DFT results

- wurtzite InN (P63mc), interstitial Fe, charge +2, 4 unpaired electrons: DFT-PBEsol (remark: the host's gap nearly or wholly closes in this functional) Fe–N bond-stretching force constant (3 nearest N neighbours) 6.6 eV/Å², Fe–In bond-stretching force constant (3 nearest In neighbours) 5.7 eV/Å², bond-stretching force constant k between Fe and its 4th through 6th closest In atoms 2.7 eV/Å²